r2SCAN+SOC predicts that Sn2InTe3 (11-20) [P-3m1] (t_film = 8.8 Å) has an ionization potential of 4.53 eV.